Calculated properties

Calculations on PtInGa (space group F-43m) with PET-OMat-S (machine-learned potential) yield an energy of mixing from PtIn2 and PtGa2 in the Fm-3m structure of 52.95 meV/atom.